Within r2SCAN+rVV10, neutral Vac(O) in orthorhombic Re2O5(SO4)2 (Pba2) is found to have a net magnetic moment of the vacancy supercell relative to the pristine supercell of 0.00 μB.
Within r²SCAN, neutral Vac(N) in triclinic Ca4HfN4 (P-1) (remark: unsure) is found to have a net magnetic moment of the vacancy supercell relative to the pristine supercell of 0.00 μB.
Within r²SCAN, neutral Vac(Mn) in hexagonal MnRu3 (P63/mmc) is found to have a net magnetic moment of the vacancy supercell relative to the pristine supercell of -4.08 μB.
Within r²SCAN, neutral Vac(O) in triclinic LaMnO(AsO4) (P-1) is found to have a net magnetic moment of the vacancy supercell relative to the pristine supercell of 0.00 μB.
Within r²SCAN, neutral Vac(Cu) in tetragonal Cu2MgGeSe4 (I-42m) is found to have a net magnetic moment of the vacancy supercell relative to the pristine supercell of 0.00 μB.
Within r²SCAN, neutral Vac(In) in orthorhombic Sc2InN (Cmcm) is found to have a net magnetic moment of the vacancy supercell relative to the pristine supercell of -0.33 μB.
Neutral Vac(Al) in 211 MAX phase Zr2AlC was studied in r²SCAN, where its net magnetic moment of the vacancy supercell relative to the pristine supercell equals 0.00 μB.
Neutral Vac(S) in trigonal InGeS3 (P-31m) was studied in HSE06+D3, where its net magnetic moment of the vacancy supercell relative to the pristine supercell equals 0.00 μB.
Neutral Vac(O) in monoclinic ErIrO4 (P21/c) was studied in r²SCAN (remark: 4f moments left out), where its net magnetic moment of the vacancy supercell relative to the pristine supercell equals 1.84 μB.
Neutral Vac(O) in double perovskite Sr2ErMoO6 was studied in r²SCAN (remark: 4f moments left out), where its net magnetic moment of the vacancy supercell relative to the pristine supercell equals 2 μB.
Within r²SCAN, neutral Vac(C) in rhombohedral TiNb2C2 (R-3m) is found to have a net magnetic moment of the vacancy supercell relative to the pristine supercell of 0.00 μB.
Within r²SCAN, neutral Vac(Mn) in rhombohedral Mn4Co3 (R-3) is found to have a net magnetic moment of the vacancy supercell relative to the pristine supercell of 8.21 μB.
Neutral Vac(O) in monoclinic Sr2CdIrO6 (P21/c) was studied in r²SCAN, where its net magnetic moment of the vacancy supercell relative to the pristine supercell equals 1.35 μB.
A neutral In vacancy in MgIn2Te4 (I-4) was studied in r²SCAN, where its net magnetic moment of the vacancy supercell relative to the pristine supercell equals 1 μB.
Within r2SCAN+rVV10, a neutral Ag vacancy in SmAg3Se3 (R-3) (remark: 4f moments left out) is found to have a net magnetic moment of the vacancy supercell relative to the pristine supercell of 0.00 μB.
Neutral Vac(Ge) in tetragonal Ca2Ge7O16 (P-4b2) was studied in r²SCAN, where its net magnetic moment of the vacancy supercell relative to the pristine supercell equals 0.00 μB.
Neutral Vac(O) in brannerite-type ThTi2O6 was studied in r²SCAN, where its net magnetic moment of the vacancy supercell relative to the pristine supercell equals 0.00 μB.
Neutral Vac(In) in hexagonal InTi5N4 (P63/mmc) was studied in r²SCAN, where its net magnetic moment of the vacancy supercell relative to the pristine supercell equals 0.00 μB.
Within r²SCAN, a neutral Cr vacancy in Cr8Rh (I4/mmm) is found to have a net magnetic moment of the vacancy supercell relative to the pristine supercell of 3.87 μB.
Within r2SCAN+U, neutral Va(V) in orthorhombic NaMnVO4 (Pnma) is found to have a net magnetic moment of the vacancy supercell relative to the pristine supercell of 1 μB.
Within r2SCAN+rVV10, neutral Vac(Ag) in tetragonal AgCd2GaTe4 (I-42m) is found to have a net magnetic moment of the vacancy supercell relative to the pristine supercell of 0.00 μB.
Within r2SCAN+rVV10, a neutral Ag vacancy in AgCu3In4Te8 (P1) is found to have a net magnetic moment of the vacancy supercell relative to the pristine supercell of 0.00 μB.
Within r²SCAN, neutral Vac(S) in orthorhombic BiCuPtS2 (Cmc21) is found to have a net magnetic moment of the vacancy supercell relative to the pristine supercell of 0.00 μB.
Within r2SCAN+U, neutral Vac(O) in monoclinic Mn6Au(P3O10)(P2O7)2 (P21/m) is found to have a net magnetic moment of the vacancy supercell relative to the pristine supercell of 0.00 μB.
Neutral Vac(La) in weberite-type La3TaO7 (Cmcm) was studied in r²SCAN, where its net magnetic moment of the vacancy supercell relative to the pristine supercell equals 1 μB.
Within r²SCAN, neutral Vac(Gd) in orthorhombic BaGdAgTe3 (Cmcm) is found to have a net magnetic moment of the vacancy supercell relative to the pristine supercell of 7.13 μB.
Within r²SCAN, neutral Vac(Cu) in orthorhombic CuAsTe (Pnma) is found to have a net magnetic moment of the vacancy supercell relative to the pristine supercell of 0.00 μB.
A neutral N vacancy in Sr2FeN2 (P-1) was studied in r²SCAN, where its net magnetic moment of the vacancy supercell relative to the pristine supercell equals 1 μB.
Neutral Vac(N) in hexagonal Zr2SnN (P63/mmc) was studied in r²SCAN, where its net magnetic moment of the vacancy supercell relative to the pristine supercell equals 0.00 μB.
Neutral Vac(Zn) in orthorhombic Sr2PtZn3 (Fmmm) was studied in r²SCAN, where its net magnetic moment of the vacancy supercell relative to the pristine supercell equals 0.00 μB.
Neutral Vac(O) in orthorhombic GdTa3O9 (Pnma) was studied in r²SCAN, where its net magnetic moment of the vacancy supercell relative to the pristine supercell equals 0.00 μB.
Neutral Va(N) in hexagonal AlTi2V2N3 (P63/mmc) was studied in r²SCAN, where its net magnetic moment of the vacancy supercell relative to the pristine supercell equals 0.00 μB.